DFT results

With GGA-PBEsol, we obtain for Ga substituting for Si (next to 4 C) in Si4C3Ge (space group Amm2) (1 in 16) a density of electronic states g(E) within roughly 0.4 eV on either side of the Fermi level of 0.081 states/eV per atom. Calculations on a neutral nitrogen vacancy (V_N) in wurtzite AlN (48-atom simulation cell, Al-rich chemical potentials) with GGA-PBEsol yield a formation enthalpy of 3.1 eV. With GGA-PBEsol, we obtain for the (111) face of Ru₃Pd (space group Pm3̄m, cubic) (film thickness 13.1 Å) a work function φ of 5.2 eV. When TiSi2 (Fddd) is measured, the work function is 4 eV (approximate mid-value of reported values). With GGA-PBEsol, we obtain for the (001) face of C54 TiSi₂ (space group Fddd, orthorhombic) (film thickness 8.4 Å) a work function φ of 3.9 eV. Measurements on undoped SiC (6H, P63mc) find a band gap of 3.05 eV. With TPSS, we obtain for carbon-site phosphorus (P_C) (site 1 of 2) in SiC (space group Cmc2₁, orthorhombic) (doped at 1 in 16, biaxially strained by +2% in the (112̄0) plane) a calculated largest spacing between adjacent energy levels near the Fermi level of 1.087 eV and a calculated gap between the highest occupied and lowest unoccupied levels of 0.000 eV. Calculations on BiAl₃O₆ (space group R3, rhombohedral) with GGA-PBEsol yield an elastic tensor component C33 of 313.6 GPa, an elastic tensor component C44 of 82.79 GPa, a largest normal-mode wavenumber at the simulation cell's Brillouin-zone center of 734.2 1/cm, a νH of 0.280, a longitudinal acoustic velocity (polycrystalline average) of 7.027 km/s and a vt (polycrystal) of 3.885 km/s. With GGA-PBE, we obtain for Al₄PAs₂Sb (space group R3m, rhombohedral) (remark: doubtful) an average electron effective mass of 0.34 m0. Calculations on titanium-site hafnium (Hf_Ti) in a sheet of TiCdCl₆ (1/4 substitution) with PET-OMat-S (machine-learned potential) yield a substitution energy of -1.7 eV. With GGA-PBEsol, we obtain for Pt2GeSi (space group Pmc21) a density of electronic states g(E) within roughly 0.4 eV on either side of the Fermi level of 0.248 states/eV per atom. With r²SCAN, we obtain for the (001) face of CdO (space group Fm3̄m, cubic) (film thickness 9.4 Å) a mean nearest-neighbour (NN) spacing of 2.344 Å, a z_max − z_min of the slab's atomic positions of 7.059 Å and a minimum nearest-neighbour distance of 2.337 Å. Calculations on a neutral indium-on-gallium antisite defect (In_Ga) (site 1 of 2) in InAlGa₂O₆ (space group R3, rhombohedral) (40-atom simulation cell) with GGA-PBEsol yield an average displacement of first-nearest-neighbor atoms away from the defect site of 0.117 Å and a largest host-atom relaxation distance of 0.158 Å. With GGA-PBE, we obtain for GaInNAs (space group P3m1, trigonal) a softest optical mode frequency at q = 0 (negative if unstable) of 48.51 1/cm. With GGA-PBE, we obtain for neutral oxygen at an interstitial site (Oᵢ) in Ti₂C (space group Fd3̄m, cubic) (24-atom simulation cell) a density of electronic states g(E) within roughly 0.4 eV on either side of the Fermi level of 0.517 states/eV per atom. Calculations on MnFeCo2 (space group P4mm) with GGA-PBEsol (remark: doubtful; without LO-TO splitting) yield a maximum zone-center phonon frequency (no LO-TO splitting) of 245 1/cm. With GGA-PBEsol, we obtain for a neutral Ni vacancy in TiNiGe (space group Pnma) (24-atom cell, from the pure elements) a formation enthalpy of 1.8 eV. With LDA, we obtain for titanium-site lanthanum (La_Ti) in 1T-TiSe₂ (1/9 substitution) (remark: doubtful: it includes the strain energy of another functional's geometry) a substitution energy of 0.5 eV.